(100)-oriented freestanding β-Ga₂O₃ (C2/m) film 6 cation layers thick, indexed on a 12.2 × 3.0 × 5.8 Å cell, 2×1 cell, with 2 NH3 taken up on each face per 35 Å² cell; r2SCAN+rVV10 (remark: not checked against measurements); tensile surface stress along the 6.08 Å in-plane lattice vector (compression negative) 2.22 N/m; diagonal component of the surface stress tensor perpendicular to the 6.08 Å lattice vector (tension taken as positive) 2.23 N/m; absolute in-plane shear surface stress parallel to the 6.08 Å cell edge 0.01 N/m